DFT results

Within PBE, CdBe₄Se₅ (space group #119) is found to have an elastic Debye temperature of 356.9 K. Within r2SCAN, LiPd₂Pb (space group #225) (at the lattice parameters of LiPd₂Ge) is found to have a density of states within about 0.2 eV of the Fermi level of 0.331 states/eV per atom, a mean Fermi velocity of 9.846 10⁵ m/s, an elastic constant C11 of 252.5 GPa, an elastic constant C12 of 263.8 GPa and an elastic constant C44 of 67.27 GPa. Ba₂ScTaO₆ (space group #123) was studied in PBE, where its density equals 6.916 g/cm³, its mean distance to the nearest neighbour equals 2.185 Å, its lattice constant a equals 4.131 Å, its lattice constant c equals 8.394 Å and its mean distance from the Sc site to its 6 nearest neighbours equals 2.122 Å. W₂MoO₉ (space group #164) (uniaxially strained by +1.6% along [0001]) was studied in r2SCAN, where its volume equals 14 Å³/atom. Na₂TaNbO₆ (space group #38) was studied in PBE, where its energy of formation equals -2.6 eV/atom. Within PBEsol, ordered Hf₀.₂Ti₀.₈N (space group #166) (+1% equibiaxial strain in (0001)) is found to have a volume of 10 Å³/atom. MoHfP₂ (space group #164) was studied in MACE-MPA-0 (machine-learned potential), where its bulk modulus equals 195 GPa. Within PET-OMat-S (machine-learned potential), TaZr₂P₃ (space group #139) is found to have a bulk modulus of 148 GPa. Within PET-OMat-S (machine-learned potential), W₂As₃ (space group #12) (uniaxially strained by -0.8% along [100]) is found to have a volume of 18 Å³/atom. Within LDA, orthorhombic Cu₂GeSe₃ is found to have a density of states within about 0.4 eV of the Fermi level of 0.192 states/eV per atom. Within r2SCAN, Sr₂ZrRuO₆ (space group #87) (-3% equibiaxial strain in (001)) is found to have a spin polarisation near the Fermi level of -100 %, a largest spin moment on one atom of 1.451 μB and a mean in-plane stress, positive in tension of -10.54 GPa. Pt2Pd2GeSi3 (space group Pm) was studied in PET-MAD-S 1.6 (machine-learned potential), where its energy of formation equals -0.6 eV/atom.